| Crystal | Method | Energy difference ΔE with respect to the P3221 phase [meV/atom] |
|---|---|---|
| gray selenium | r2SCAN+D3(BJ) | 0.00 |
| cassiterite (stannic oxide) | PBEsol | -395.4 |
| high quartz (silicon dioxide) | non-SCC DFTB (tight binding) | 3.51 |